DFT results

Compound; Space group; System; Functional; Calculated E_gap [eV]
HfZr2NbN4; R3m, #160; -; HSE03; 0.00
In2Ga2SSe3; Pm; sheet, 2 layers; HSEsol; 2.00